r2SCAN+rVV10 predicts that 2H-MoSe2 (P63/mmc) with a substitutional Tc_Mo density of 6.7×10²⁰ cm⁻³ (4.17% of the Mo sublattice) (bulk layered crystal, periodic array of neutral dopants, at the undoped r2SCAN+rVV10 lattice, site symmetry mm2) (remark: not checked against measurements; another form is close in energy, and other methods may prefer it) has an average Tc nearest-neighbor distance of 2.507 Å, a shortest bond length around Tc of 2.472 Å, a largest first-shell Tc–neighbor separation of 2.525 Å, a displacement of the Tc atom from its ideal lattice site of 0.15 Å, a supercell magnetic moment per dopant atom of 1 Bohr magnetons and a mean nearest-neighbour distance at the substitution site in the pristine host of 2.530 Å.